When the nitrogen-aluminum pair (N_O–Al_Hf) in monoclinic HfO2 (space group P21/c) (charge +3, spin 1/2, on the O site with 3 Hf at a mean 2.08 Å, about C1 symmetry, nucleus: Hf with 6 O at 2.00 to 2.24 Å and 1 N at 2.84 Å, 2.84 Å from the atom with the most spin) is calculated with PBEsol on HSE06 geometries, the net spin on the atom (in its Voronoi cell) is 0.019 electrons.
When an In atom (bonded to 5 O; 2.47 Å from the defect) at an O vacancy holding one H (charge +1; as H on metal; the missing O was bonded to 3 In; nearest metals In at 2.0 Å, In at 2.2 Å, In at 2.5 Å, In at 3.2 Å and In at 3.7 Å) in In2O3 in the amorphous phase is calculated with HSE06 on r²SCAN geometries (remark: such values missed their lab check, which had only other elements; a learned potential made the glass), the quadrupole coupling C_Q of ¹¹⁵In is 394 MHz.
We ran ωB97X-D3(BJ) on gaseous Rh(NH2)(OAc)2⁻ (doublet, rearranged, anion of: bis(acetato)(amido)rhodium) and found that its Hirshfeld charge on the Rh atom is 0.32 e and its Hirshfeld spin population on the Rh atom is 0.77.
We ran r²SCAN on interstitial C next to interstitial O in 4H-SiC (space group P63mc) (4H polytype, charge 0, on the C site with 4 Si at 1.88 to 1.90 Å, atom: O with 1 C at 1.48 Å and 2 Si at 1.66 to 1.74 Å, part of the defect) and found that its Bader charge of O (ground state) is -1.50 e.